First-principles data

With vdW-DF3-opt1, we obtain for Ta-site Bi (Bi_Ta) in TaPt₂Se₆ (P-3m1) (site fraction 1/4) (remark: doubtful: it includes the strain energy of another functional's geometry) a ΔE_sub of 1.52 eV. With r²SCAN, we obtain for ZrTaNi₄Si₄ (Cmmm) a calculated electronic band gap of 0.00 eV. Calculations on the neutral Ir vacancy (V_Ir) (next to 7 Hf and 4 Ir) in Hf₆Ir₅Rh (P-1) (24-atom host supercell, chemical potentials taken from the elemental phases) with PBEsol yield an energy of formation of 2.38 eV. With r²SCAN+rVV10, we obtain for the neutral Pd vacancy (V_Pd) (next to 4 Nb and 8 Pd) in NbPd₆Zn (P4/mmm) (supercell of 32 atoms) an electronic density of states near the Fermi level (within about 0.4 eV) of 0.444 states/eV per atom. With optPBE-vdW, we obtain for a neutral Al-on-Rh antisite (Al_Rh) (12-fold site) in Rh₃Al (P4/mbm) (supercell of 32 atoms) an electronic density of states near the Fermi level (within about 0.4 eV) of 0.812 states/eV per atom. With PBEsol0, we obtain for O-site F (F_O) in GeCu₂O₄ (C2/c) (site fraction 1/16) (remark: doubtful) a net spin magnetisation per cell of 0.000 μ_B and a maximum spin magnetic moment on a single atom of 0.762 μ_B. With HSE06, we obtain for the neutral Se vacancy (V_Se) (site 5 of 5) in Cd₃Zn₃Se₅Te (Cm) (supercell of 36 atoms) a calculated largest energy gap near the Fermi level of 2.059 eV and a calculated electronic gap between occupied and empty levels of 2.059 eV. Calculations on a sheet of TiMn2S6 (C2/m) (1 layer) with r²SCAN (remark: doubtful: it includes the strain energy of another functional's geometry) yield a heat of formation of -1.03 eV atom⁻¹.